Computed values

When MgNi2In (P63/mmc, #194) is calculated with PET-OMat-S (machine-learned potential) (remark: without LO-TO splitting), the maximum zone-center phonon frequency (no LO-TO splitting) is 307 cm⁻¹. When ordered Ge0.625Si0.375 (Pm, #6) is calculated with DFT (PBEsol) (remark: without LO-TO splitting), the maximum zone-center phonon frequency (no LO-TO splitting) is 401 cm⁻¹.